Calculated properties

DFT (r2SCAN) gives TaInO$_4$ (C2/m, monoclinic) a min. optical phonon freq. at Γ (imag. as negative) of 31.31 cm-1, an average high-frequency dielectric constant of 3.766 and a static refractive index n(0) averaged over directions of 1.941.
DFT (PBEsol) gives ordered In$_{0.25}$Al$_{0.75}$N (Amm2, orthorhombic) a min. optical phonon freq. at Γ (imag. as negative) of 129.7 cm-1, a mean κ$_{lat}$ (T = 300 K) of 79.77 W/m-K and an average κ$_L$ at 300 K (isotopically pure) of 80.25 W/m-K.